r2SCAN gives a (120)-oriented surface of Ca$_5$Cu$_6$O$_{12}$ in No. 13 a surface energy of 0.8 J/m². a calculation of effective masses (r²SCAN on HSE06's structure, without spin-orbit coupling) predicts that BaSiP$_2$ in No. 15 has a mean hole mass of 2.54 mₑ, a hole mass in the lightest direction of 1.89 mₑ, a hole mass in the heaviest direction of 6.56 mₑ, a density-of-states mass of the holes of 6.90 mₑ, a holes' distance to the next band at their edge of 0.05 eV and a holes' least distance to the next band, among the states near their edge of 0.00 eV.